Calculations on a neutral Rh vacancy in Nb3Rh (space group Fm-3m) (32-atom cell) with GGA-PBEsol yield a near-Fermi-level density of states (DOS, window half-width ≈ 0.4 eV) of 0.721 states/eV per atom.
Calculations on a silicon-for-bismuth substitution in La3CoBi (space group R-3m) (site fraction 1/7) with HSE (remark: doubtful: it includes the strain energy of another functional's geometry) yield a substitution energy E_sub of 1.53 eV.
Calculations on Ti2TaNbC4 (space group Pmm2) with HSE12s yield a near-Fermi-level density of states (DOS, window half-width ≈ 0.4 eV) of 0.237 states/eV per atom.
Calculations on a TiHf2NbC4(11-20) slab (space group R3m) (4.8-Å-thick slab) with HSEsol (remark: doubtful: it includes the strain energy of another functional's geometry) yield a surface formation energy of 4.11 J m⁻².
With HSE, we obtain for SrAg2Te2 (space group I4/mmm) an average volume per atom of 28.0 Å³/atom.
With r²SCAN, we obtain for ZrMoGe (space group Pnma) a formation energy per atom of -0.65 eV per atom.
With r2SCAN+rVV10, we obtain for a CoPtNiSi3(11-20) slab (space group R3m) (5.6-Å-thick slab) (remark: doubtful: the cells may differ in a second way, such as a distortion that only some of them made, so their differences needn't come from the stated change) a near-Fermi-level density of states (DOS, window half-width ≈ 0.2 eV) of 0.590 states/eV per atom.
Calculations on a CsCuAs(0 1 0) slab (space group C2/m) (6.2-Å-thick slab) with vdW-DF-cx yield an ionization energy of 3.10 eV.
Calculations on NbP4 (space group C2/c) with GGA-PBEsol yield a formation energy per atom of -0.43 eV per atom.
Calculations on a neutral zirconium antisite on the antimony site (site 1 of 2) in Zr3Pd4Sb4 (space group I-42m) (33-atom simulation cell) with r²SCAN yield a calculated width of the largest electronic gap close to EF of 0.303 eV and a calculated energy of the lowest unoccupied state relative to the highest occupied state of 0.000 eV.
With PET-OMat-S+D3(BJ) (machine-learned potential), we obtain for Ca6CoNiMn2O12 (space group R32) (remark: not the ground state) an incompressibility of 128 GPa.
With HSE, we obtain for a Sc3ZnAl3Si2(10-10) slab (space group P-62m) (17.4-Å-thick slab) (remark: doubtful: it includes the strain energy of another functional's geometry) a surface formation energy of 1.34 J m⁻².
Calculations on Nb5Cu (space group P4/mmm) with PET-OMat-S (machine-learned potential) yield an average volume per atom of 17.3 Å³/atom.
With HSE, we obtain for InAl2P3 (space group R3) a calculated width of the largest electronic gap close to EF of 2.445 eV and a calculated energy of the lowest unoccupied state relative to the highest occupied state of 2.445 eV.
With HISS, we obtain for an YAgAl4Ge2(11-20) slab (space group R-3m) (6.3-Å-thick slab) (remark: doubtful: it includes the strain energy of another functional's geometry) a surface formation energy of 1.07 J m⁻².
Calculations on a neutral Mn-on-Ni antisite (site 2 of 3) in MnFe5Pd3Ni3 (space group Cm) (36-atom cell, from the pure elements) with MACE-MPA-0 (machine-learned potential) yield an energy of formation of 0.56 eV.